According to r²SCAN, YMnNi$_4$ intermetallic [Cmmm, #65] has a mean Bader basin volume (Y) of 14.4 Å³, a mean Bader basin volume (Mn) of 13.1 Å³ and a mean Bader basin volume (Ni) of 14.0 Å³.
At the r²SCAN level, MoCrCoIr intermetallic [Pmmm, #47] shows a mean Bader basin volume (Mo) of 13.5 Å³, a mean Bader basin volume (Cr) of 9.9 Å³, a mean Bader basin volume (Co) of 11.3 Å³ and a mean Bader basin volume (Ir) of 18.2 Å³.
At the r2SCAN+rVV10 level, C3H5N5O6 [P-1] shows a mean Bader basin volume (C) of 6.8 Å³, a mean Bader basin volume (H) of 2.7 Å³, a mean Bader basin volume (O) of 15.0 Å³ and a mean Bader basin volume (N) of 10.9 Å³.
According to r2SCAN+rVV10, C$_{22}$H$_{14}$Br$_2$N$_2$ [Pnc2, #30] has a mean Bader basin volume (C) of 10.3 Å³, a mean Bader basin volume (H) of 6.7 Å³, a mean Bader basin volume (N) of 17.0 Å³ and a mean Bader basin volume (Br) of 35.3 Å³.
At the r²SCAN level, the strontium yttrium silver sulfide SrYAgS$_3$ [C2/m, #12] shows a mean Bader basin volume (Ag) of 20.6 Å³, a mean Bader basin volume (Sr) of 18.9 Å³, a mean Bader basin volume (Y) of 14.4 Å³ and a mean Bader basin volume (S) of 28.7 Å³.
According to r²SCAN, the zirconium zinc oxide Zr$_3$Zn$_3$O [Fd$\bar{3}$m, #227] has a mean Bader basin volume (Zr) of 16.2 Å³, a mean Bader basin volume (Zn) of 17.1 Å³ and a mean Bader basin volume (O) of 10.3 Å³.
At the r²SCAN level, TiNb2Pd8 [C2/m] shows a mean Bader basin volume (Ti) of 9.9 Å³, a mean Bader basin volume (Nb) of 12.9 Å³ and a mean Bader basin volume (Pd) of 16.7 Å³.
According to r²SCAN, Sr3MgGeN4 [Pnna] has a mean Bader basin volume (Sr) of 18.1 Å³, a mean Bader basin volume (Mg) of 5.4 Å³, a mean Bader basin volume (Ge) of 9.7 Å³ and a mean Bader basin volume (N) of 19.5 Å³.
According to r²SCAN, SrAu$_2$Zn$_2$In intermetallic [P$\bar{3}$m1, #164] has a mean Bader basin volume (Sr) of 19.8 Å³, a mean Bader basin volume (Au) of 28.3 Å³, a mean Bader basin volume (Zn) of 17.2 Å³ and a mean Bader basin volume (In) of 18.9 Å³.
According to r2SCAN+rVV10, K2NaInSb2 [Cmce] has a mean Bader basin volume (K) of 24.7 Å³, a mean Bader basin volume (Na) of 10.1 Å³, a mean Bader basin volume (In) of 27.2 Å³ and a mean Bader basin volume (Sb) of 56.5 Å³.
According to r²SCAN, TiNiPt$_3$ intermetallic [C2/m, #12] has a mean Bader basin volume (Ti) of 8.8 Å³, a mean Bader basin volume (Ni) of 10.6 Å³ and a mean Bader basin volume (Pt) of 17.4 Å³.
At the r2SCAN+U level, Cd$_3$V$_4$(PO$_4$)$_6$ [P$\bar{1}$, #2] shows a mean Bader basin volume (Cd) of 14.4 Å³, a mean Bader basin volume (V) of 8.2 Å³, a mean Bader basin volume (P) of 2.7 Å³ and a mean Bader basin volume (O) of 14.2 Å³.
According to r2SCAN+rVV10, the rubidium barium chloride RbBaCl$_3$ [R3c, #161] has a mean Bader basin volume (Rb) of 28.5 Å³, a mean Bader basin volume (Ba) of 27.8 Å³ and a mean Bader basin volume (Cl) of 39.1 Å³.
According to r²SCAN, the strontium rhodium oxide SrRh$_2$O$_4$ [Pnma, #62] has a mean Bader basin volume (Sr) of 14.2 Å³, a mean Bader basin volume (Rh) of 12.1 Å³ and a mean Bader basin volume (O) of 10.5 Å³.
At the r²SCAN level, the calcium hafnium oxide Ca$_2$Hf$_3$O$_8$ [C2/m, #12] shows a mean Bader basin volume (Ca) of 12.8 Å³, a mean Bader basin volume (Hf) of 10.1 Å³ and a mean Bader basin volume (O) of 15.9 Å³.
According to r²SCAN, the ytterbium yttrium sulfide YbYS$_3$ [Cmcm, #63] has a mean Bader basin volume (Yb) of 14.2 Å³, a mean Bader basin volume (Y) of 14.7 Å³ and a mean Bader basin volume (S) of 27.5 Å³.
According to r²SCAN, Ba$_2$Co$_4$Ge$_3$As [Amm2, #38] has a mean Bader basin volume (Ba) of 26.2 Å³, a mean Bader basin volume (Co) of 14.4 Å³, a mean Bader basin volume (Ge) of 23.0 Å³ and a mean Bader basin volume (As) of 23.9 Å³.
At the r2SCAN+rVV10 level, C$_{13}$H$_{14}$N$_6$O$_6$ [P$\bar{1}$, #2] shows a mean Bader basin volume (C) of 7.5 Å³, a mean Bader basin volume (H) of 5.0 Å³, a mean Bader basin volume (O) of 17.4 Å³ and a mean Bader basin volume (N) of 12.1 Å³.
According to r2SCAN+rVV10, C$_{14}$H$_{12}$CoN$_4$ [C2/c, #15] has a mean Bader basin volume (Co) of 12.7 Å³, a mean Bader basin volume (C) of 10.1 Å³, a mean Bader basin volume (N) of 13.0 Å³ and a mean Bader basin volume (H) of 6.6 Å³.
According to r²SCAN, La$_2$Rh$_3$Ga$_5$ intermetallic [Ibam, #72] has a mean Bader basin volume (La) of 21.3 Å³, a mean Bader basin volume (Rh) of 21.2 Å³ and a mean Bader basin volume (Ga) of 16.6 Å³.
At the r²SCAN level, Y$_4$IrAu$_3$ intermetallic [P4/mmm, #123] shows a mean Bader basin volume (Y) of 15.1 Å³, a mean Bader basin volume (Ir) of 28.7 Å³ and a mean Bader basin volume (Au) of 29.6 Å³.
According to r2SCAN+rVV10, ordered W$_{0.75}$Mo$_{0.25}$Se$_{0.5}$S$_{1.5}$ [P$\bar{6}$m2, #187] has a mean Bader basin volume (W) of 13.1 Å³, a mean Bader basin volume (Mo) of 12.5 Å³, a mean Bader basin volume (Se) of 22.8 Å³ and a mean Bader basin volume (S) of 21.2 Å³.
According to r²SCAN, the strontium bismuth tin oxide Sr$_2$BiSnO$_6$ [P2$_1$/c, #14] has a mean Bader basin volume (Sr) of 16.6 Å³, a mean Bader basin volume (Bi) of 14.6 Å³, a mean Bader basin volume (Sn) of 10.0 Å³ and a mean Bader basin volume (O) of 14.4 Å³.
At the r2SCAN+rVV10 level, C$_{14}$H$_{12}$Ag$_2$N$_2$O$_4$ [C2/c, #15] shows a mean Bader basin volume (Ag) of 19.4 Å³, a mean Bader basin volume (C) of 8.7 Å³, a mean Bader basin volume (O) of 15.0 Å³, a mean Bader basin volume (N) of 12.7 Å³ and a mean Bader basin volume (H) of 6.2 Å³.
According to r²SCAN, the titanium germanide Ti$_2$Ge [I4/mmm, #139] has a mean Bader basin volume (Ti) of 12.3 Å³ and a mean Bader basin volume (Ge) of 24.2 Å³.
According to r²SCAN, Sc$_4$RhIr$_2$ intermetallic [R$\bar{3}$m, #166] has a mean Bader basin volume (Sc) of 11.1 Å³, a mean Bader basin volume (Rh) of 21.4 Å³ and a mean Bader basin volume (Ir) of 32.1 Å³.
At the r²SCAN level, Ca3Ag4In7 [C2/m] shows a mean Bader basin volume (Ca) of 15.5 Å³, a mean Bader basin volume (Ag) of 26.1 Å³ and a mean Bader basin volume (In) of 26.5 Å³.
At the r²SCAN level, Au$_9$Ga$_2$Bi intermetallic [P6/mmm, #191] shows a mean Bader basin volume (Au) of 19.4 Å³, a mean Bader basin volume (Ga) of 12.0 Å³ and a mean Bader basin volume (Bi) of 23.7 Å³.
According to r2SCAN+rVV10, Ba$_3$Sc$_2$O$_5$I$_2$ [I4/mmm, #139] has a mean Bader basin volume (Ba) of 23.7 Å³, a mean Bader basin volume (Sc) of 9.1 Å³, a mean Bader basin volume (O) of 14.7 Å³ and a mean Bader basin volume (I) of 45.2 Å³.
According to r2SCAN+rVV10, the thallium silver strontium chloride Tl$_2$AgSrCl$_5$ [Cmc2$_1$, #36] has a mean Bader basin volume (Tl) of 30.1 Å³, a mean Bader basin volume (Ag) of 21.8 Å³, a mean Bader basin volume (Sr) of 18.6 Å³ and a mean Bader basin volume (Cl) of 30.5 Å³.
According to r2SCAN+U, the cesium manganese neptunium chloride CsMnNpCl$_6$ [Imma, #74] has a mean Bader basin volume (Cs) of 42.7 Å³, a mean Bader basin volume (Mn) of 11.2 Å³, a mean Bader basin volume (Np) of 21.5 Å³ and a mean Bader basin volume (Cl) of 33.8 Å³.
According to r2SCAN+U, the copper cobalt oxide CuCo$_2$O$_4$ [Cm, #8] has a mean Bader basin volume (Cu) of 9.1 Å³, a mean Bader basin volume (Co) of 8.0 Å³ and a mean Bader basin volume (O) of 10.4 Å³.